bismuth(III) bromide (BiBr3) (space group C2/m, no. 12), two-dimensional structure, number of layers: 2; HSE06@PBE; calculated smallest direct gap: 3.673 eV
ordered In0.75Ga0.25As0.5Sb0.5 (010) (space group Cm, no. 8), film thickness 11.0 Å; PBEsol; calculated band gap: 0.49 eV